{"formula": "isolated TiO2(100) slab of 12 cation layers cleaved from bulk anatase (I41/amd)", "case": "unpassivated", "xc": "r²SCAN+rVV10", "remark": "not checked against measurements; these methods wrongly put other TiO2 phases below rutile", "ΔE vs. bulk rutile (P42/mnm) [meV per cation]": 178.6, "parent-crystal energy referenced to the bulk P42/mnm rutile phase [meV per cation]": -4.3}
{"formula": "gaseous Ru(chd)(CO)", "case": "name: carbonyl(1,3-cyclohexadiene)ruthenium", "xc": "ωB97M-V without VV10//ωB97X-D3(BJ)", "μ_tot [D]": 2.81}
{"formula": "the gas-phase dissociative electron attachment e⁻ + SiHBr2I → SiHBr2⁻ + I", "xc": "ωB97M-V//ωB97X-D3(BJ)", "remark": "not checked against measurements", "thermochemical reaction threshold ΔE(0 K) [eV]": 0.40}
{"formula": "CH2CHCHC* dissociation to CHCHCHC* + H* at the (111) surface of rhodium", "xc": "harmonic transition-state theory on RPBE//rev-vdW-DF2", "lg(k_fwd/s⁻¹) at 200 °C": 6.3, "lg(k_fwd/s⁻¹) at 300 °C": 7.4, "lg(k_fwd/s⁻¹) at 400 °C": 8.2, "log10 of the reverse rate constant in s⁻¹ at 300 °C, per site at unit coverages": 7.5}